| Compound | Symmetry | Theory | Result | lab value |
|---|---|---|---|---|
| Hf₂TiN₂ | C2/m, No. 12 | r²SCAN | elongation of the equilibrium shape 1.11; flatness of the equilibrium shape 1; share of the equilibrium shape on its main form of face 32 %; mean surface energy of the equilibrium shape 1.917 J/m²; formation energy of a 5 nm particle -1.393 eV per atom; sphericity of the equilibrium shape 0.85 | - |
| double perovskite Ba₂MgTeO₆ | - | r²SCAN | shear modulus 80 GPa; Young's modulus 198 GPa | - |
| AlTaBr₈ | Cmcm, No. 63 | r2SCAN+rVV10 | theoretical band gap 2.20 eV | - |
| SmGaTe₂ | R-3m, No. 166 | r²SCAN | formation energy -1.08 eV/atom | - |
| La₁₆MgNi₇Ir₈O₄₈ | P-1, No. 2 | r2SCAN+U | volume 12.4 Å³/atom | - |
| La₃YO₆ | R-3, No. 148 | G0W0@r2SCAN, before the exciton | theoretical band gap by G0W0, before the exciton 6.13 eV | - |
| CsY₃O₅(001) surface | Pnma, No. 62 | r2SCAN+rVV10 | surface energy 1.05 J/m2 | - |
| SrLaAl(10-12) surface | P6₃/mmc, No. 194 | r²SCAN | surface energy 0.72 J/m2 | - |
| Bi₃InO₆ | R-3, No. 148 | r2SCANh | volume 16.5 Å³/atom | - |
| BiInO₄ | Cmmm, No. 65 | HSEsol | volume 12.9 Å³/atom | - |
| ZrMn₆AlSn₅ | P-6m2, No. 187 | r²SCAN | largest atomic moment 3.50 μB; magnetisation 0.00 T; size of the spin polarisation at Fermi level 0.00 %; lead of parallel spins over the best other order -26 meV per magnetic atom | - |
| Ca₃Cu₃Ga₈(123) surface | Immm, No. 71 | r²SCAN | work function 3.82 eV | - |
| molybdenite (MoS₂) | P6₃/mmc, No. 194 | r²SCAN | electronic permittivity by r2SCAN 11.73 | electronic permittivity = 6.25 (2H, along c, infrared reflectivity) |
| Ba₁₆Cu₃₂O₃₁S | Imm2, No. 44 | HSE | theoretical band gap with spin-orbit coupling 2.56 eV; density 5.82 g/cm³; energy above competing phases 28 meV/atom | - |
| pyrochlore Y₂Zr₂O₇ | - | HSE | theoretical band gap 4.42 eV | - |
| Ru5PtGa6 | Immm | RPBE | adsorption energy of H by RPBE -0.35 eV | - |